TaWSSe$_3$ in P3m1, no. 156 | PBE+D3(BJ) | density 8.820 g/cm³ | mean distance to the nearest neighbour 2.523 Å | lattice constant a 3.317 Å | lattice constant c 12.53 Å | mean distance from the Ta site to its 6 nearest neighbours 2.573 Å